Calculated properties

We ran r²SCAN on Ti2NbMoN2 (Imm2) and found that its mean atomic volume is 12.8 Å³ per atom.